Calculated properties

Q: What does TASK give for a Si dangling bond (backed by two C and one N) with an added O near the nitrided SiO₂/4H-SiC(112̄0) interface (0.7 Å deep in the 4H-SiC, measured from interface 2) (remark: one site in one model; shallow levels aren't counted; a lower structure may be missing)?
A: The stable charge state at the VBM of 4H-SiC is 0.00 e and the stable charge state for EF at the 4H-SiC conduction band minimum is -1 e.

Task: estimate the HISS result for V_O+H near the 4H-SiC(0001)/Al₂O₃ interface (0.8 Å deep in amorphous Al₂O₃ measured from interface 1, Al₂O₃ on the (0001) Si face of 4H-SiC) (remark: one site in one model; shallow levels aren't counted; the passivant doesn't stay bonded at the defect; includes a wider rearrangement of the stack).
Answer: stable charge state at the VBM of 4H-SiC 3 e and stable charge state for EF at the 4H-SiC conduction band minimum -1 e